Ca₇Se₆Cl₂ (Fm3̄m) by r²SCAN → ion-clamped dielectric constant (r²SCAN) 4.69